When O substituting for N (site 1 of 4) in Sc2InGaN4 (space group Pmm2) (1 in 16) is calculated with PBE, the cell length a is 3.265 angstrom, the b-axis length is 4.533 angstrom, the unit-cell parameter c is 6.467 angstrom, the average distance from the dopant site to its 6 nearest neighbors is 2.429 angstrom and the ΔV_atom/V_atom is 3.657 %. We ran SevenNet-0 (machine-learned potential) on a neutral Ca vacancy in Ca2NBr (space group R-3m) (under +2.25% of biaxial strain in the (0001) plane (on the ordered crystal's own axes), 28-atom cell, from the pure elements) and found that its ΔEf is 3.55 eV. We ran revPBE on the (010) face of Rb2Pd3Se4 (space group Fddd) (8.5 Å film) (remark: doubtful: it includes the strain energy of another functional's geometry) and found that its specific surface energy is 0.66 J/m2. We ran r²SCAN on the (100) surface of Al5P2As3 (space group Imm2) (7.9 Å film) and found that its VBM depth below vacuum is 5.82 eV. We ran LDA on Te substituting for I (next to 2 Cd) in CdMgBr2I2 (space group Pmm2) (1 in 8) (remark: doubtful) and found that its total spin moment per cell is 0.268 μ_B and its largest single-site spin moment (m_max) is 0.203 μ_B. When Zn substituting for Al (site 2 of 4) in Al8As7Sb (space group C2) (1 in 16) is calculated with PBEsol+D3(BJ) (remark: doubtful: it includes the strain energy of another functional's geometry), the substitution energy is 1.10 eV. We ran PBE on the (110) face of Ni2AuSn (space group Fm-3m) (4.4 Å film) and found that its specific surface energy is 0.98 J/m2. When ordered Cd0.6Hg0.4S0.8Se0.2 (space group R3m) is calculated with PBE0, the calculated Eg (direct) is 1.539 eV. We ran PBE+D3(BJ) on BiInSb2Te6 (space group Cm) and found that its volume is 31.7 Å³/atom. In the lab, AlN (hexagonal, P63mc) shows a band gap of 6.0 eV. We ran GLLB-SC on AlN (space group Fm-3m) and found that its calculated widest gap in the density of states around EF is 7.480 eV and its calculated ε(lowest unoccupied) − ε(highest occupied) is 7.480 eV. When Pt(Mo)× in Cr3Si-type Mo3Pt (32-atom cell, Pt-rich) is calculated with PET-OMat-S (machine-learned potential), the ΔEf is -0.14 eV. When hcp Co is calculated with PW91 (remark: doubtful), the mean Fermi speed is 3.360 10⁵ m/s.